Calculated properties

When an Al-for-Hf substitution paired with an Y-for-Hf substitution in orthorhombic HfO$_{2}$ [No. 29] (charge -1, spin 1/2, about C1 symmetry, nucleus: Hf with 7 O at 2.06 to 2.30 Å, 3.58 Å from the atom with the most spin) is calculated with hybrid DFT (HSE06) (remark: this charge is never the stable one; the electron may be partly the host's own; the isotropic part lacks core polarization), the smallest-magnitude principal value of the ¹⁷⁷Hf hyperfine tensor is -4.08 MHz, the intermediate-magnitude principal value of the ¹⁷⁷Hf hyperfine tensor is -4.97 MHz and the ¹⁷⁷Hf A-tensor eigenvalue of largest magnitude is -5.09 MHz.